First-principles data

At the HISS level, cubic PtYbSb in F-43m shows a theoretical E_gap of 0.00 eV.
At the MGGAC level, fergusonite LuNbO4 in C2/c shows a theoretical E_gap of 4.30 eV.
According to GGA-PBEsol, orthorhombic InIr2Ca2 in Immm has a theoretical E_gap of 0.00 eV.
At the PBEsol+DMFT level, Cd4CoCu3 in P4/mmm shows a theoretical E_gap of 0.00 eV.
According to HSE, orthorhombic ordered TaAs0.5P0.5 in Imm2 (periodic 1/1 multilayer) has a theoretical E_gap of 0.00 eV.
According to HISS, orthorhombic CoRh2W in Ama2 has a theoretical E_gap of 0.00 eV.
At the DFT-LDA level, SrCeN2 in R-3m shows a theoretical E_gap of 0.95 eV.
At the HSE level, orthorhombic Li2SiTe3 in Imm2 shows a theoretical E_gap of 0.85 eV.
According to HSE, Cu2InAlS2Te2 in P1 has a theoretical E_gap of 1.65 eV.
According to r²SCAN, tetragonal ordered Si0.5Ge0.5O2 in I-4 (periodic 1/1 multilayer) (remark: doubtful: two programs disagree under PBEsol) has a theoretical E_gap of 5.51 eV.
According to TASK, orthorhombic Sn2Cd2Ir in Aea2 (periodic 1/1 multilayer) has a theoretical E_gap of 0.00 eV.
According to HISS, a sheet of SnHgSe2 has a theoretical E_gap of 0.98 eV.
According to N12-SX, a freestanding sheet of BSe has a theoretical E_gap of 3.58 eV.
According to r2SCAN50, tetragonal ordered MgS0.25Se0.75 in I-42m has a theoretical E_gap of 6.20 eV.
At the optB88-vdW level, orthorhombic W4TaZrHf2Si4 in Amm2 (periodic 1/1 multilayer) shows a theoretical E_gap of 0.00 eV.
According to r²SCAN, LaFeC2 in Cc has a theoretical E_gap of 0.00 eV.
According to HSE, orthorhombic Ni4MoV in Pmmm (periodic 1/1 multilayer) has a theoretical E_gap of 0.00 eV.
According to HSE, tetragonal Cd2Zn2S2SeTe in P-4 (periodic 2/2 multilayer) has a theoretical E_gap of 2.03 eV.
At the HSE level, TiTa in Pmmn shows a theoretical E_gap of 0.00 eV.
At the GGA-PBEsol level, tetragonal CdAgRbSe2 in I-4m2 shows a theoretical E_gap of 0.60 eV.
At the GGA-PBEsol level, rutile NbO2 shows a theoretical E_gap of 0.00 eV. Measurements on NbO2 (I41/a) find a band gap of 0.88 eV.
At the MS-B86bl level, Ta3Zn in Pm-3n shows a theoretical E_gap of 0.00 eV.
At the B3LYP level, trigonal ordered In0.5Ga0.5P in P3m1 (periodic 2/2 multilayer) shows a theoretical E_gap of 1.89 eV. Experiment gives In0.5Ga0.5P (alloy, F-43m) a band gap of 1.9 eV (298 K, direct, random alloy (disordered Ga/In)).
According to HSE, monoclinic Cu2CsCl2I in P21/m has a theoretical E_gap of 3.52 eV.
At the v2-sregTM level, monoclinic Sn2In2AuSb in P2/m (periodic 1/1 multilayer) shows a theoretical E_gap of 0.00 eV.
At the HSE level, orthorhombic Zr2LaSi in Cmcm shows a theoretical E_gap of 0.00 eV.
According to HSE06+D3, monoclinic GeSeS in Pc (periodic 1/1 multilayer) has a theoretical E_gap of 2.77 eV.
According to GGA-PBEsol, ZrVPt4Ga2 in P-3m1 (2 + 2 superlattice) has a theoretical E_gap of 0.00 eV.
At the GGA-PBEsol level, rhombohedral RhNiAu2O4 in R-3m (periodic 1/1 multilayer) shows a theoretical E_gap of 0.00 eV.
At the r²SCAN level, orthorhombic Al4ScLa in Pmma (periodic 2/2 multilayer) shows a theoretical E_gap of 0.00 eV.
According to AM05, B2 AlCo in Pm-3m has a theoretical E_gap of 0.00 eV. Experiment gives it a band gap of 0 eV (metallic, no gap).
According to HSE, tetragonal Pd4Nb in I4/m has a theoretical E_gap of 0.00 eV.